DFT results

added Cu atom in a-Ta2N, starting positions at the largest voids, after relaxation, mean over sites by r²SCAN (remark: not checked against measurements; a learned potential made the glass; an estimate, as the glass settled further at some sites) → solution energy (against bulk Cu) 0.25 eV
(0001) face of hexagonal-phase La2O3 after hydroxylation, with OH at an areal density of 10.0 nm⁻², F atom (in F5W; bonded to W, and to La of the surface) of the adsorbed product of the step O-H* + WF6 → O-WF5* + HF, adsorption density 0.83 nm⁻² by HSE06 ΔSCF on r²SCAN+rVV10 geometries (remark: not checked against measurements; one of several forms of this termination; the surface is metastable, as it has a lower form; the product may have lower forms; a little less sure, as it converged slowly) → core-level F 1s binding-energy shift (relative to F bonded to W in gaseous WF6) -5.85 eV
amorphous InGaZnO_x (In/Ga/Zn molar ratio 3/1/1), O atom (neighbours Ga at 1.88 Å (which has 4 O), Ga at 2.09 Å (5 O), In at 2.15 Å (5 O)), pristine structure from quench run 6, 1 eV line broadening, absolute energy scale set by the measured peak of ZnO by r²SCAN with half a core hole (remark: such values missed their lab check; a learned potential made the glass) → onset of the O K-edge absorption (where the cross-section reaches 0.25 Mb) 531.57 eV, centroid of the O K-edge absorption (over 528 to 548 eV) 538.61 eV, peak energy of the O K-edge absorption (1st of 3 peaks) 534.1 eV, peak energy of the O K-edge absorption (2nd of 3 peaks) 538.7 eV, peak energy of the O K-edge absorption (3rd of 3 peaks) 546.0 eV
PtAl2 (space group Fm-3m), fluorite-type structure, under a constant hydrostatic pressure of 8 GPa, in tension along [100], other stresses relaxed, stress and strain counted from the hydrostatic state by r²SCAN (remark: past the first instability in r2SCAN) → transverse strain (perpendicular to the load and to [010], at 25% tensile strain) -8.8 %, transverse strain (perpendicular to the load and to [010], at 27.5% tensile strain) -9.4 %, transverse strain (perpendicular to the load and to [010], at 30% tensile strain) -10.0 %, transverse strain (perpendicular to the load and to [010], at 32.5% tensile strain) -10.5 %, transverse strain (perpendicular to the load and to [010], at 35% tensile strain) -10.9 %, transverse strain (perpendicular to the load and to [010], at 37.5% tensile strain) -11.4 %
N2H4* → 2 NH2* on acac-precovered Mo(110) (2.3 acac/nm²), 1.75 nm² cell, acac: acetylacetonate by harmonic transition-state theory on rev-vdW-DF2 (remark: this method missed its lab check on clean surfaces' barriers; the layer has a lower arrangement that the search missed) → log10 of the forward rate constant in s⁻¹ (200 °C) 10.0, log10 of the forward rate constant in s⁻¹ (300 °C) 10.6, log10 of the forward rate constant in s⁻¹ (400 °C) 11.1
CsCl-type NiAl bicrystal with Mn-for-Ni substitution at its Σ5 (210)[001] symmetric tilt boundary, number of solute atoms per unit GB area = 5.45 nm⁻² by PBEsol + Landauer transport (remark: the same calculation in r2SCAN missed its lab check on pure metals' clean boundaries; the solute changed the boundary's structure; what a magnetic solute adds depends strongly on the functional; may not be converged) → specific resistance of one spin channel alone (spin up) 1.38 fΩ m², specific resistance of one spin channel alone (spin down) 2.21 fΩ m²
a-In-Zn-O (In:Zn = 1:5) containing an H_i defect, electron chemical potential at the CBM, ½H2 as the reservoir by DD-PBE0 (remark: a learned potential made the glass; not checked against measurements; some of its traps are shallow in r2SCAN, and may ionise in a larger cell) → standard deviation over sites of the formation energy (charge -1) 0.34 eV
amorphous In2O3, O atom (bonded to 4 In; 3.77 Å from the defect) at an O vacancy holding two H (charge +2; as one H on metal and a hydroxyl; the missing O was bonded to 4 In; nearest metals In at 2.1 Å, In at 2.1 Å, In at 2.4 Å, In at 2.6 Å and In at 3.5 Å) by LAK on r²SCAN geometries (remark: such values missed their lab check; a learned potential made the glass) → quadrupole coupling C_Q of ¹⁷O 4.79 MHz
amorphous SiBCN with 8 at.% H (Si28B24N54C8H10 model), reaction B-N + HBr → B-Br + H-N of one molecule with one B-N bond, one bond selected for low product energy, r = 1.47 Å, CN(attacked B) = 3 N, CN(leaving N) = 3 B, angles to the bond at the leaving atom 96° and 118° by rev-vdW-DF2 on r²SCAN+rVV10 geometries (remark: barely checked against measurements; the glass is a bond-switching model; this glass's gap and easiest reactions may be those of defects; probably about 0.2 eV too low, to judge by coupled cluster on molecules; the attacked bond doesn't fully break) → transition-state energy (relative to the free gas and the empty glass) 1.24 eV, activation barrier (from the molecule's lowest state beside the bond) 1.59 eV
amorphous In-Zn oxide (In:Zn = 5:1), O atom (neighbours In at 2.04 Å (which has 6 O), In at 2.09 Å (6 O), In at 2.09 Å (5 O)), defect-free, quenched sample 5, 1 eV broadening, energy scale calibrated to ZnO's measured peak by r²SCAN with half a core hole (remark: not checked against measurements; a learned potential made the glass) → peak cross-section of the O K-edge absorption (1st of 4 peaks) 0.99 Mb, peak cross-section of the O K-edge absorption (2nd of 4 peaks) 0.79 Mb, peak cross-section of the O K-edge absorption (3rd of 4 peaks) 0.86 Mb, peak cross-section of the O K-edge absorption (4th of 4 peaks) 0.62 Mb
tetragonal GeO2, nitrogen–aluminum defect pair (NO–AlGe), charge +4, C1 symmetry, local vibrational mode: the 3rd highest of 4 found about its light atoms, mainly a stretch of O-Al by r²SCAN (remark: its lab check passed, but had no case like this; the defect has a further local mode, which wasn't calculated; further local modes may be missing) → harmonic wavenumber 961 cm-1, harmonic wavenumber (¹⁸O in place of ¹⁶O at an O 1.70 Å from the defect's Al) 933 cm-1
one Ge adatom on TiN(111) fully covered with NH at the bulk-continuation N sites by r²SCAN+rVV10 (remark: not checked against measurements; an idealized termination) → adsorption energy from the free atom (negative if bound) -3.145 eV
aqueous cleavage of the Si-N bond of the silicon-rich nitride cluster model Si(SiH3)2(NH2)-NHSiH3 by H3PO4, plus 3 explicit H2O, etchant conc. 1 M, proceeding associatively by ωB97M-V/SMD//B3LYP-D4 (remark: this method missed its lab check; rough, as its top isn't a saddle; ωB97M-V's Si-N barriers are far below those from measured etch rates) → gas-phase electronic part of the Gibbs energy barrier at 25 °C -2.5 kJ/mol, continuum solvation part of the Gibbs energy barrier at 25 °C -48.8 kJ/mol, zero-point part of the Gibbs energy barrier at 25 °C 15.3 kJ/mol, thermal enthalpy part of the Gibbs energy barrier at 25 °C -1.5 kJ/mol, entropic (-TΔS) part of the Gibbs energy barrier at 25 °C 56.6 kJ/mol
F-decorated O vacancy near the interface of amorphous ZrO2 on amorphous Al2O3, in the amorphous Al2O3, 0.1 Å away from interface 1 by HSE06 (remark: one site in one model) → net spin moment (charge state +2) 1 μB, length of the F atom's shortest bond, to Zr (charge state +2) 2.177 Å, intrinsic atomic orbital (IAO) charge of the F atom (charge state +2) -0.52 e, largest Hirshfeld spin of one atom, on O (charge state +2) 0.67 μB
the reaction Rh(EtCp)(chd)* → Rh(EtCp)* + chd* on Rh(211) precovered with 7.9 NH per nm², 1.78 nm² cell, chd: 1,3-cyclohexadiene by optB88-vdW//rev-vdW-DF2 (remark: the same calculation in rev-vdW-DF2 missed its lab check on clean surfaces' barriers; it binds differently on the clean surface) → energy of the transition state less that on the clean surface, both relative to the gas 3.27 eV
near-interface Ge vacancy in GeO2/Ge(001), 5.1 Å into Ge from interface 1, 4-fold Ge-coordinated site by HSE06 (remark: one site in one model) → net spin moment (charge state -3) 1 μB, shortest distance across the vacancy, Ge-Ge (charge state -3) 3.06 Å, largest Hirshfeld spin of one atom, on Ge (charge state -3) 0.18 μB
clean AlN(10-10) surface, surface Al atom (bonded to H and 3 N; 0.1 Å above the adsorbate-free surface's top heavy atom) beside reacted GeH4 (split into GeH3 (on N) and H (on Al)), adsorption density 1.08 nm⁻² by r²SCAN ΔSCF on r²SCAN+rVV10 geometries (remark: its lab check passed, but had no case like this; its calibration, in a metal, may not carry over; other products may be lower) → core-level Al 2p3/2 binding energy (from the vacuum level of the adsorbate-free surface, calibrated to one measured line) 77.95 eV
hydroxylated α-Al2O3(0001), with 15.3 bridging OH per nm², N atom (in C4H13AlNO; bonded to 3 C and Al) of the adsorbed product of the step O-AlH2(NEtMe2)* + H2O → O-AlH(OH)(NEtMe2)* + H2 (earlier: AlH3(NEtMe2) binds at O-H and loses H as H2), coverage 0.73 per nm² by HSE06 ΔSCF on r²SCAN+rVV10 geometries (remark: its lab check passed, but had no case like this; the product may have lower forms) → core-level N 1s binding energy (from the vacuum level of the adsorbate-free surface, calibrated to one measured line) 404.22 eV
amorphous SiO2 with 1.4 free OH per nm², etch step (*O)Si(OH)3 + H2O(g) → *OH + Si(OH)4(g) (H2O breaking the last Si-O back bond; once the site has reacted with 2 H2O), at the Si that starts bonded to O at 1.61, O at 1.63, O at 1.63 and O at 1.63 Å, whose 1.63 Å bond breaks, 1.45 nm² cell by transition-state theory on rev-vdW-DF2//r²SCAN+rVV10 (remark: r2SCAN+rVV10 missed its lab check on barriers; one patch of a glass that a learned potential made; one site of one small amorphous model; the products lie above the transition state; the reference surface relaxed to a lower form; the surface is metastable, as it has a lower form) → log10 of the rate of crossing the barrier in s⁻¹ (from the gas at 1 Torr, per free site, 25 °C) -12.6, log10 of the rate of crossing the barrier in s⁻¹ (from the gas at 1 Torr, per free site, 250 °C) -6.6, log10 of the rate of crossing the barrier in s⁻¹ (from the gas at 1 Torr, per free site, 600 °C) -3.3, log10 of the rate constant of crossing the barrier in s⁻¹ (from the adsorbed state, 25 °C) -12.6, log10 of the rate constant of crossing the barrier in s⁻¹ (from the adsorbed state, 250 °C) -2.1, log10 of the rate constant of crossing the barrier in s⁻¹ (from the adsorbed state, 600 °C) 3.4
W replacing Hf near the interface of amorphous HfO2 on a single WS2 layer, site in the amorphous HfO2 film, 2.3 Å off interface 1, CN = 6 (O) by TASK (remark: one site in one model; shallow levels aren't counted) → stable charge across the gap of monolayer WS2 2 e
cubic O3Y2 (space group Ia-3), zinc-for-yttrium substitution (ZnY), Y site with 6 O ligands, mean bond length 2.28 Å, net spin moment 2 μB when the charge is +1 and 1 μB when it is 0 by r²SCAN (remark: the same atoms are lower as another defect; such values missed their lab check) → effective phonon energy (charge +1, along the +1/0 configuration coordinate) 27 meV, relaxation energy (charge 0, from the geometry of charge +1) 0.68 eV, Huang Rhys factor (charge 0, from the geometry of charge +1) 15, effective phonon energy (charge 0, along the +1/0 configuration coordinate) 35 meV, emission width at 0 K (electron capture at charge +1) 0.40 eV
excess carbon atom in a-Ta75Si25, in one cell, at the highest saddle of the easiest endless path, with nearby atoms Ta 2.02, Ta 2.05, Ta 2.11, Ta 2.30, Ta 2.33 Å away, without zero-point energy by r²SCAN (remark: not checked against measurements; the glass itself settled at a site, which makes this unsure; a most stable site has a host atom moved to another place, and a lower one may have been missed; for H in metallic glasses such barriers are mostly above the measured ones; a learned potential made the glass) → activation energy of diffusion 2.54 eV
polar orthorhombic (Pca21) Hf0.75Zr0.25O2 with Ti on 3.12% of the cation sites, stress-free, one quasi-random Hf23Zr8TiO64 cell, uniform polarization reversal with oxygen crossing the cation planes, through Pbcm by r²SCAN (remark: not checked against measurements) → switching barrier 163.3 meV per formula unit, energy of the reversed state relative to the start, with the dopants left in place -0.4 meV per formula unit, spontaneous polarization (half the charge switched along c) 69.6 μC/cm²
amorphous Ga-Zn oxide (Ga:Zn = 1:5), Zn atom (bonded to 3 O and 1 H; to 4 O without the defect; 1.74 Å from the defect) at an O vacancy holding two H (charge 0; as two H on metals; the missing O was bonded to 1 Ga and 3 Zn; nearest metals Ga at 1.6 Å, Zn at 2.1 Å, Zn at 2.2 Å, Zn at 3.0 Å and Zn at 3.5 Å) by r²SCAN (remark: such values missed their lab check; a learned potential made the glass; includes a lasting rearrangement of the glass) → quadrupole coupling C_Q of ⁶⁷Zn -17.5 MHz, field-gradient asymmetry η 0.37